Calculated properties

According to r2SCAN+rVV10//rev-vdW-DF2, the reaction 13/4 IrSi(s) + [IrCl3]2(g) → 7/4 Ir3Si(s) + 3/2 SiCl4(g) (remark: this method missed its lab check, putting depositions too far uphill) has a ΔE_elec of reaction of -6.82 eV, a ΔG at 200 °C with each gas at 1 bar of -6.98 eV, a ΔG at 300 °C with each gas at 1 bar of -7.01 eV and a ΔG at 400 °C with each gas at 1 bar of -7.03 eV.
At the rev-vdW-DF2 level, the reaction 7 AlH3(N(CH3)3)(g) + TiCl4(g) → Al3Ti(s) + 4 AlH2Cl(g) + 7 N(CH3)3(g) + 13/2 H2(g) (remark: this method missed its lab check, putting depositions too far uphill) shows a ΔE_elec of reaction of 2.60 eV, a ΔG at 200 °C with each gas at 1 bar of -3.93 eV, a ΔG at 300 °C with each gas at 1 bar of -5.16 eV and a ΔG at 400 °C with each gas at 1 bar of -6.40 eV.
According to rev-vdW-DF2, the reaction [IrCl3]2(g) → 2 Ir(s) + 3 Cl2(g) (remark: this method missed its lab check, putting depositions too far uphill) has a ΔE_elec of reaction of 1.34 eV, a ΔG at 200 °C with each gas at 1 bar of 0.10 eV, a ΔG at 300 °C with each gas at 1 bar of -0.14 eV and a ΔG at 400 °C with each gas at 1 bar of -0.37 eV.
At the rev-vdW-DF2 level, the reaction RhH(PF3)4(g) + AlH(CH3)2(g) → RhAl(s) + 4 PF3(g) + 2 CH4(g) (remark: this method missed its lab check, putting depositions too far uphill) shows a ΔE_elec of reaction of -2.04 eV, a ΔG at 200 °C with each gas at 1 bar of -4.63 eV, a ΔG at 300 °C with each gas at 1 bar of -5.15 eV and a ΔG at 400 °C with each gas at 1 bar of -5.65 eV.
At the RPBE//rev-vdW-DF2 level, the reaction 2 Ir(Me-amd)(CO)2(g) + 11 AlH3(N(CH3)3)(g) → Ir2Al9(s) + 2 AlH2(Me-amd)(g) + 11 N(CH3)3(g) + 4 CO(g) + 29/2 H2(g) (Me-amd: N,N'-dimethylacetamidinate) (remark: this method missed its lab check, putting depositions too far uphill) shows a ΔE_elec of reaction of -6.43 eV, a ΔG at 200 °C with each gas at 1 bar of -18.13 eV, a ΔG at 300 °C with each gas at 1 bar of -20.37 eV and a ΔG at 400 °C with each gas at 1 bar of -22.63 eV.
According to r2SCAN+rVV10//rev-vdW-DF2, the reaction Ru(EtCp)2(g) + 4 HCHO(g) → Ru(s) + 7 C2H2(g) + 4 CO(g) + 6 H2(g) (remark: this method missed its lab check, putting depositions too far uphill) has a ΔE_elec of reaction of 20.36 eV, a ΔG at 200 °C with each gas at 1 bar of 10.05 eV, a ΔG at 300 °C with each gas at 1 bar of 8.27 eV and a ΔG at 400 °C with each gas at 1 bar of 6.47 eV.
At the RPBE//rev-vdW-DF2 level, the reaction 3 Al(C2H5)3(g) + IrF6(g) → IrAl(s) + 2 AlF3(g) + 9 C2H4(g) + 9/2 H2(g) (remark: this method missed its lab check, putting depositions too far uphill) shows a ΔE_elec of reaction of -7.88 eV, a ΔG at 200 °C with each gas at 1 bar of -16.35 eV, a ΔG at 300 °C with each gas at 1 bar of -17.84 eV and a ΔG at 400 °C with each gas at 1 bar of -19.32 eV.
According to RPBE//rev-vdW-DF2, the reaction Ni(tmeda)Cl2(g) + H2(g) → Ni(s) + tmeda(g) + 2 HCl(g) (tmeda: tetramethylethylenediamine) (remark: this method missed its lab check, putting depositions too far uphill) has a ΔE_elec of reaction of 0.32 eV, a ΔG at 200 °C with each gas at 1 bar of -0.67 eV, a ΔG at 300 °C with each gas at 1 bar of -0.86 eV and a ΔG at 400 °C with each gas at 1 bar of -1.04 eV.